DFT results

With DFT-r2SCAN, we obtain for Sc5Ga6Al (Immm) a nearest-neighbour Sc–Ga distance of 2.82 Å and a nearest-neighbour Sc–Al distance of 2.85 Å.